First-principles data

Task: estimate the r2SCAN meta-GGA result for monoclinic La2CeYTi2O10 (Pm).
Answer: formation energy -3.66 eV/atom

Task: estimate the r2SCAN meta-GGA result for Hf14Os20Ga11 (I4/m).
Answer: formation energy -0.57 eV/atom

Q: What does r2SCAN meta-GGA give for orthorhombic Y3Cu5 (Cmcm)?
A: The formation energy is -0.23 eV/atom.

Task: estimate the r2SCAN meta-GGA result for WGeSi (I4mm).
Answer: formation energy -0.06 eV/atom